DFT results

NiCoTaSi₂ in I4̄m2, tetragonal | r²SCAN (remark: doubtful: it includes the strain energy of another functional's geometry) | formation enthalpy -0.44 eV per atom
SnZrBa₂O₆ in P4/mmm, tetragonal | MACE-MPA-0 (machine-learned potential) | formation enthalpy -2.86 eV per atom
Tl₂Cs₂Br₃Cl₃ in Fmm2, orthorhombic | LDA | formation enthalpy -1.47 eV per atom
Ni₂CoPtSi₄ in Pm, monoclinic | LDA (remark: doubtful: it includes the strain energy of another functional's geometry) | formation enthalpy -0.66 eV per atom
Zn₃HgCd₂Se₆ in P3m1, trigonal | PBE+D3(BJ) (remark: doubtful: it includes the strain energy of another functional's geometry) | formation enthalpy -0.52 eV per atom
MoFeGe in P-62m | PET-OMat-S (machine-learned potential) (remark: not the ground state) | formation enthalpy -0.05 eV per atom
Sn₅CaBa₄O₁₅ in P4/mmm, tetragonal | r²SCAN | formation enthalpy -2.47 eV per atom
ordered Sn₀.₂₅Si₀.₇₅C in P4̄3m, cubic | GGA-PBEsol | formation enthalpy 0.12 eV per atom